According to HSE06 + Boltzmann transport with a constant relaxation time, Lu4B3C4 (#2) (r2SCAN structure, axes a < b < c) (remark: the same calculation in r2SCAN missed its lab check on Hall coefficients for a constant mean free path; the mean Hall coefficient's sign depends on the scattering that is assumed; so anisotropic that a polycrystal's value can lie far from the mean) has a direction-averaged ordinary low-field Hall coefficient RH at 295 K (negative for electrons) of -1.17 ×10⁻¹⁰ m³/C.

According to r2SCAN + Boltzmann transport with a constant mean free path, SrMgPt (#62) (r2SCAN structure, axes b < a < c) (remark: this method missed its lab check; the mean Hall coefficient's sign depends on the scattering that is assumed; the bands' parts of the mean Hall coefficient nearly cancel, so unequal scattering could change even its sign) has an initial slope dρ_H/dB of the ordinary Hall resistivity for B ∥ a at 295 K (negative if electron-like) of -2.48 ×10⁻¹⁰ m³/C, an ordinary Hall coefficient for B ∥ b and ωcτ ≪ 1 at 295 K (RH < 0 for electrons) of 0.899 ×10⁻¹⁰ m³/C, a 295 K low-field ordinary Hall coefficient (B along c, electrons negative, holes positive) of -3.17 ×10⁻¹⁰ m³/C and a direction-averaged ordinary low-field Hall coefficient RH at 295 K (negative for electrons) of -1.58 ×10⁻¹⁰ m³/C.

At the LAK + Boltzmann transport with a constant mean free path level, B27 titanium monosilicide (r2SCAN structure, axes b < c < a) (remark: the same calculation in r2SCAN missed its lab check; a component's sign depends on the scattering that is assumed) shows an initial slope dρ_H/dB of the ordinary Hall resistivity for B ∥ a at 295 K (negative if electron-like) of -8.46 ×10⁻¹⁰ m³/C, an ordinary Hall coefficient for B ∥ b and ωcτ ≪ 1 at 295 K (RH < 0 for electrons) of -22.3 ×10⁻¹⁰ m³/C, a 295 K low-field ordinary Hall coefficient (B along c, electrons negative, holes positive) of 0.231 ×10⁻¹⁰ m³/C and a direction-averaged ordinary low-field Hall coefficient RH at 295 K (negative for electrons) of -10.2 ×10⁻¹⁰ m³/C.

According to r2SCAN + Boltzmann transport with electron-phonon scattering, indium bismuthide (InBi) (#129) (remark: this method missed its lab check on Hall coefficients for a constant mean free path; without dispersion, so weakly bound layers or chains may lie too far apart; the functionals disagree on the Hall coefficient's sign) has an initial slope dρ_H/dB of the ordinary Hall resistivity for B ∥ a at 295 K (negative if electron-like) of -15.6 ×10⁻¹⁰ m³/C, a 295 K low-field ordinary Hall coefficient (B along c, electrons negative, holes positive) of -9.49 ×10⁻¹⁰ m³/C, a direction-averaged ordinary low-field Hall coefficient RH at 295 K (negative for electrons) of -13.5 ×10⁻¹⁰ m³/C and a lattice-scattering-limited Hall mobility at 295 K based on averages over directions of 28 cm² V⁻¹ s⁻¹.

According to HSE06 + Boltzmann transport with a constant mean free path, Ca5Pb3 (#193) (r2SCAN structure) (remark: the same calculation in r2SCAN missed its lab check; so anisotropic that a polycrystal's value can lie far from the mean) has an initial slope dρ_H/dB of the ordinary Hall resistivity for B ∥ a at 295 K (negative if electron-like) of -0.986 ×10⁻¹⁰ m³/C, a 295 K low-field ordinary Hall coefficient (B along c, electrons negative, holes positive) of -36.4 ×10⁻¹⁰ m³/C and a direction-averaged ordinary low-field Hall coefficient RH at 295 K (negative for electrons) of -12.8 ×10⁻¹⁰ m³/C.

At the LAK + Boltzmann transport with a constant relaxation time level, K6ZnBi5 (#59) (r2SCAN structure, axes a < c < b) (remark: the same calculation in r2SCAN missed its lab check on Hall coefficients for a constant mean free path; without dispersion, so weakly bound layers or chains may lie too far apart; its Fermi surface is small, so slight doping could change this greatly; the mean Hall coefficient's sign depends on the scattering that is assumed; so anisotropic that a polycrystal's value can lie far from the mean; numerically unsure, as it hardly conducts in one direction) shows an initial slope dρ_H/dB of the ordinary Hall resistivity for B ∥ a at 295 K (negative if electron-like) of -575 ×10⁻¹⁰ m³/C, an ordinary Hall coefficient for B ∥ b and ωcτ ≪ 1 at 295 K (RH < 0 for electrons) of -35.2 ×10⁻¹⁰ m³/C, a 295 K low-field ordinary Hall coefficient (B along c, electrons negative, holes positive) of -8.91 ×10⁻¹⁰ m³/C and a direction-averaged ordinary low-field Hall coefficient RH at 295 K (negative for electrons) of -206 ×10⁻¹⁰ m³/C.

At the LAK + Boltzmann transport with a constant relaxation time level, Pt2CuIn (#123) (r2SCAN structure) (remark: the same calculation in r2SCAN missed its lab check on Hall coefficients for a constant mean free path) shows an initial slope dρ_H/dB of the ordinary Hall resistivity for B ∥ a at 295 K (negative if electron-like) of 2.24 ×10⁻¹⁰ m³/C, a 295 K low-field ordinary Hall coefficient (B along c, electrons negative, holes positive) of 6.83 ×10⁻¹⁰ m³/C and a direction-averaged ordinary low-field Hall coefficient RH at 295 K (negative for electrons) of 3.77 ×10⁻¹⁰ m³/C.

At the HSE06 + Boltzmann transport with a constant relaxation time level, ullmannite (nickel antimony sulfide) (r2SCAN structure) (remark: the same calculation in r2SCAN missed its lab check on Hall coefficients for a constant mean free path; the mean Hall coefficient's sign depends on the scattering that is assumed; may not be converged) shows a 295 K ordinary Hall coeff. (low field, − for electrons, + for holes) of -9.74 ×10⁻¹⁰ m³/C.

At the PBEsol + Boltzmann transport with a constant mean free path level, Rh6Sn5B2 (#189) (r2SCAN structure) (remark: the same calculation in r2SCAN missed its lab check) shows an initial slope dρ_H/dB of the ordinary Hall resistivity for B ∥ a at 295 K (negative if electron-like) of 3.23 ×10⁻¹⁰ m³/C, a 295 K low-field ordinary Hall coefficient (B along c, electrons negative, holes positive) of -1.59 ×10⁻¹⁰ m³/C and a direction-averaged ordinary low-field Hall coefficient RH at 295 K (negative for electrons) of 1.62 ×10⁻¹⁰ m³/C.

According to HSE06 + Boltzmann transport with a constant relaxation time, Sc5Rh2In4 (Pbam) (r2SCAN structure, axes c < a < b) (remark: the same calculation in r2SCAN missed its lab check on Hall coefficients for a constant mean free path; a component's sign depends on the scattering that is assumed; so anisotropic that a polycrystal's value can lie far from the mean) has an initial slope dρ_H/dB of the ordinary Hall resistivity for B ∥ a at 295 K (negative if electron-like) of 0.480 ×10⁻¹⁰ m³/C, an ordinary Hall coefficient for B ∥ b and ωcτ ≪ 1 at 295 K (RH < 0 for electrons) of -0.659 ×10⁻¹⁰ m³/C, a 295 K low-field ordinary Hall coefficient (B along c, electrons negative, holes positive) of -2.58 ×10⁻¹⁰ m³/C and a direction-averaged ordinary low-field Hall coefficient RH at 295 K (negative for electrons) of -0.918 ×10⁻¹⁰ m³/C.

According to r2SCAN + Boltzmann transport with a constant relaxation time, BiReO4 (#63) (r2SCAN structure, axes a < c < b) (remark: this method missed its lab check on Hall coefficients for a constant mean free path; the mean Hall coefficient's sign depends on the scattering that is assumed; so anisotropic that a polycrystal's value can lie far from the mean; numerically unsure, as it hardly conducts in one direction) has an initial slope dρ_H/dB of the ordinary Hall resistivity for B ∥ a at 295 K (negative if electron-like) of 1.48 ×10⁻¹⁰ m³/C, an ordinary Hall coefficient for B ∥ b and ωcτ ≪ 1 at 295 K (RH < 0 for electrons) of 0.290 ×10⁻¹⁰ m³/C, a 295 K low-field ordinary Hall coefficient (B along c, electrons negative, holes positive) of -0.678 ×10⁻¹⁰ m³/C and a direction-averaged ordinary low-field Hall coefficient RH at 295 K (negative for electrons) of 0.364 ×10⁻¹⁰ m³/C.

At the r2SCAN + spin-orbit coupling + Boltzmann transport with a constant mean free path level, zirconium silicon telluride (ZrSiTe) (#129) (r2SCAN structure) (remark: the same calculation in r2SCAN missed its lab check; without dispersion, so weakly bound layers or chains may lie too far apart; so anisotropic that a polycrystal's value can lie far from the mean) shows an initial slope dρ_H/dB of the ordinary Hall resistivity for B ∥ a at 295 K (negative if electron-like) of -14.6 ×10⁻¹⁰ m³/C, a 295 K low-field ordinary Hall coefficient (B along c, electrons negative, holes positive) of 1.19 ×10⁻¹⁰ m³/C and a direction-averaged ordinary low-field Hall coefficient RH at 295 K (negative for electrons) of -9.34 ×10⁻¹⁰ m³/C.